crystal, space group, case, functional, remark, result
adlayer of cod molecules on the (0001) surface of ruthenium, -, "1.59 nm² cell, cod: 1,5-cyclooctadiene", rev-vdW-DF2, not checked against measurements, average adsorption energy per adsorbate at a coverage of 0.6 nm⁻² (negative if bound) -2.42 eV; average adsorption energy per adsorbate at a coverage of 1.3 nm⁻² (negative if bound) -2.27 eV; average adsorption energy per adsorbate at a coverage of 1.9 nm⁻² (negative if bound) -2.17 eV; average adsorption energy per adsorbate at a coverage of 3.1 nm⁻² (negative if bound) -1.67 eV
monoclinic ZrO2, P21/c, "Cl on O's site next to interstitial O, charge -1, on the O site with 3 Zr at 2.05 to 2.16 Å", DFT-r2SCAN, such values missed their lab check, "O 1s XPS binding energy shift from the pristine host (initial-state approximation, one atom 1.4 Å away from the defect center) -0.88 eV; O 1s XPS binding energy shift from the pristine host (initial-state approximation, one atom 2.5 Å away from the defect center) -0.24 eV; O 1s XPS binding energy shift from the pristine host (initial-state approximation, one atom 2.6 Å away from the defect center) -0.02 eV; O 1s XPS binding energy shift from the pristine host (initial-state approximation, one atom 2.9 Å away from the defect center) -0.07 eV; initial-state O 1s core-level binding-energy shift relative to the perfect crystal (single atom 3.1 Å from the defect center, lower value of the 2 inequivalent sites at that distance) -0.37 eV; initial-state chemical shift of the oxygen 1s binding energy, referenced to the perfect lattice, for the atom with the higher value of 2 distinct kinds lying 3.1 Å from the centre of the defect -0.26 eV"
Mo(110) with 0.9 Cl per nm² on its terrace, -, "etch step *MoCl4 + *Cl → MoCl5(g) (the Mo is an adatom, and takes Cl from the terrace), 1.12 nm² cell", rev-vdW-DF2//r2SCAN+rVV10, not checked against measurements; the open-shell product is less sure, reaction energy with the separated products as the final state 7.64 eV
gaseous CH3F, -, name: fluoromethane, binary-encounter-Bethe (BEB) theory on Hartree-Fock orbitals with an ωB97M-V threshold, not checked against measurements, electron-impact total ionization cross section (TICS) at 200 eV 3.40 Å²; electron-impact total ionization cross section (TICS) at 500 eV 2.14 Å²; electron-impact total ionization cross section (TICS) at 1000 eV 1.33 Å²
planar-constrained hexagonal h-AlN with 16.7% of the cations replaced by Gd, -, "+1% biaxial strain relative to the wurtzite phase's (0001) plane, one Al₄₀Gd₈N₄₈ SQS cell", DFT-r2SCAN, not checked against measurements, a 3.265 Å; c-axis length 4.710 Å
Hf2Ga, I4/mcm, r2SCAN structure, r2SCAN + Boltzmann transport with a constant mean free path, not checked against measurements, "orbital MR (B ⊥ I, Bλ = 100 T nm, three-axis average) 2.0 %; orbital MR (B ⊥ I, Bλ = 1000 T nm, three-axis average) 39 %; longitudinal orbital MR ratio [ρ(B) − ρ(0)]/ρ(0) at Bℓ = 100 T nm, three-axis mean 0.96 %; longitudinal orbital MR ratio [ρ(B) − ρ(0)]/ρ(0) at Bℓ = 1000 T nm, three-axis mean 17 %"
"H-covered Si0.75Ge0.25(001)-2×1, strained to the lattice of Si (−1.0%)", -, "reaction H* + H* → H2(g) (recombinative desorption) at neighbouring atoms of two dimers in one row (Ge-H and Ge-H), 2.36 nm² cell", r2SCAN+rVV10, this method missed its lab check on barriers; one random arrangement of the alloy, "ΔE‡ 1.69 eV; reverse barrier from the adsorbed products 0.01 eV; energetic span of the reaction path, desorption included (largest rise from any state to a later one) 1.73 eV"
dissociative electron attachment to gas-phase AlF₂I yielding AlFI⁻ + F, -, -, B2GP-PLYP-D3(BJ)//ωB97X-D3(BJ), not checked against measurements, 0 K thermochemical limit for the reaction 4.17 eV
a-In–Ga–Zn–O with cation ratio In:Ga:Zn = 2:1:1, -, "O atom (bonded to 1 In and 2 Ga at 1.82 to 2.11 Å), quenched sample no. 3, free of defects", DFT-r2SCAN, such values missed their lab check; a learned potential made the glass, electric quadrupole coupling constant C_Q of the O-17 nucleus 3.36 MHz; quadrupole asymmetry parameter η 0.85
Mo on Hf's site in a stack of monoclinic HfO2(010) between Mo(110) electrodes, -, "interface 1, 2.2 Å from the electrode's outermost plane, site bonded to 1 Mo and 5 O, 9.4×10¹³ /cm²", DFT-r2SCAN, one site in one model; includes a wider rearrangement of the stack; not checked against measurements, formation energy at the electrode's Fermi level (against bcc Mo and hcp Hf) 3.77 eV
interstitial N₂ molecule in a-InGaZnO of composition In:Ga:Zn = 3:2:1, -, "EF = E_CBM, with respect to N₂(g), site bordering a void, geometry at charge 0: N₂ molecule, one N with d(N–Zn) = 2.43 Å, the other without metal bonds", HSE06 (relaxed in HSE06), a learned potential made the glass; not checked against measurements; without dispersion; one site in one model, E_f (q = 0) 1.57 eV
gaseous LaCl, -, name: lanthanum monochloride, ωB97M-V//ωB97X-D3(BJ), -, La 5d contribution to the orbital occupied by the extra electron at the optimized anion geometry 81 %; La 6s contribution to the orbital occupied by the extra electron at the optimized anion geometry 11 %; fraction of the excess-electron orbital not spanned by the occupied free-atom shells at the anion equilibrium geometry 8 %; excess-electron orbital RMS radius (optimised anion) 2.0 Å
gas-phase reaction HfI4 + Si(OH)(NH2)3 → Hf(OSi(NH2)3)I3 + HI, -, second reactant: a molecular model of a silanol on nitride; surface modeled: silicon nitride, ωB97X-D3(BJ), -, new H–I bond length in the second product 1.61 Å; Mayer bond order of the second product's new hydrogen–iodine bond 0.99
a-In–Ga–Zn–O with cation ratio In:Ga:Zn = 1:3:6, -, "O atom (bonded to 1 In, 1 Ga and 2 Zn; 3.80 Å from the defect) at an O vacancy holding one H (charge -1; as H on metal; the missing O was bonded to 1 Ga and 2 Zn; nearest metals Ga at 1.5 Å, Zn at 1.7 Å, Zn at 1.8 Å, Zn at 2.7 Å and Ga at 3.3 Å)", DFT-r2SCAN, "such values missed their lab check; a learned potential made the glass; metals trap two of the electrons, and in HSE06 such forms are almost never as stable as charge +1; the sign means little, as η is near 1", electric quadrupole coupling constant C_Q of the O-17 nucleus 2.83 MHz; quadrupole asymmetry parameter η 0.95
iridium(IV) oxide, "P4₂/mnm, #136", "interstitial fluorine diffusion, highest-energy transition state of 3D migration, F with 2 Ir and 4 O neighbors, host O off-site", DFT-r2SCAN, -, shortest F-Ir interatomic distance 1.88 Å; shortest F-O interatomic distance 2.04 Å; F offset from the closest perfect-lattice O position (a vacancy) 0.99 Å; F hop length 1.85 Å
F_O defect in a-In-Ga-Zn-O with a cation ratio of In:Ga:Zn = 1:2:1, -, "mean for 4 sites with 1 gallium and 1 zinc next to the defect anion, Fermi level at the bottom of the conduction band, ½F₂ and ½O₂ as references", DFT-HSE06, "a learned potential made the glass; not checked against measurements; some of its traps are shallow in r2SCAN, and may ionise in a larger cell", E_f (q = -1) 0.44 eV
monoclinic HfO2, P21/c, "vacancy of Hf, net spin 1 μB at charge -1 and 0 μB at charge -2, in a metastable form at charge -2", DFT-r2SCAN, one charge is never the lowest (negative U); such values missed their lab check, structural relaxation energy of the q = -2 state from the atomic positions of the q = -1 state 1.77 eV
In adatom on freestanding 1H-MoS₂ (monolayer) with one Mo atom substituted by Nb, -, transition-state structure for through-plane migration across the sheet, r2SCAN+rVV10, -, nearest-neighbor In–Nb distance 3.22 Å; deformation energy of the sheet 7.45 eV
gaseous Au(OH), -, name: hydroxogold, ωB97M-V//ωB97X-D3(BJ), -, cation relaxation energy (E_relaxed − E_neutral geometry) -0.05 eV; energy of the relaxed anion relative to the anion at the neutral geometry -0.12 eV
(100) surface of β-ZrF₄, -, "reaction Zr* + 4 F* + 3 SiCl4(g) → Zr vacancy + ZrFCl3(g) + 3 SiFCl3(g) at a top Zr atom (originally bonded to 6 F), 1.54 nm^2 surface supercell", r2SCAN+rVV10, this method missed its lab check on which materials etch, overall reaction energy per atom removed 2.41 eV
an extra Ba atom in amorphous InGaZnO4, -, "charge +2, mean over cells", DFT-r2SCAN, not checked against measurements; a learned potential made the glass; a lower path may be missing, energy barrier to migrate 10 Å from the most stable site 4.29 eV
surface reaction SiH₂Cl₂(ad) → SiH₂Cl(ad) + Cl(ad) on the Si termination of C54-TiSi₂(111) in the presence of 8.8 preadsorbed Br atoms per nm², -, cell cross-section 1.36 nm^2, r2SCAN+rVV10//rev-vdW-DF2, "the same calculation in rev-vdW-DF2 missed its lab check on clean surfaces' barriers; the layer has a lower arrangement that the search missed; the surface itself rearranges; counts from the reactant's rearranged layer; the top may be too high, as its layer is in a higher form than the reactant's; the search may have missed a lower arrangement of the layer; may include a further rebuilding of the surface; the layer is metastable; only an estimate, as no saddle converged; it binds differently on the clean surface; the clean surface's value is doubtful", "transition-state energy relative to that on the clean surface, both referenced to the gas phase 3.26 eV"
interstitial H in amorphous In-Ga oxide (In:Ga = 1:2), -, "charge +1, as a hydroxyl whose O is bonded to Ga at 2.08 Å, Ga at 2.13 Å, In at 2.20 Å, with the next O 1.59 Å from H", DFT-r2SCAN, a learned potential made the glass; this method's wavenumbers just missed their lab check, harmonic wavenumber of the O–H stretching mode 2978 1/cm; O-H bond length 1.000 Å; Bader net charge on hydrogen 0.62 e
gas-phase dissociation InMe2(NC4H8)⁻ → InMe(NC4H8)⁻ + CH3, -, ligand: pyrrolidino, ωB97M-V//ωB97X-D3(BJ), not checked against measurements, ΔE of dissociation at 0 K 1.46 eV